DFT results

Calculations on trigonal Mg$_2$SiS$_4$ (P$\bar{3}$m1) (+2% uniaxial strain along [11-20], other dimensions held) with r²SCAN yield a hole mass (harmonic mean over directions) of 1.939 m_e, an energy relative to the unstrained cell of 1.885 meV/atom and a uniaxial stress, positive in tension of 1.560 GPa.

With LDA, we obtain for 3R-AgGaO$_2$ (remark: doubtful) a hole mass (harmonic mean over directions) of 0.605 m_e.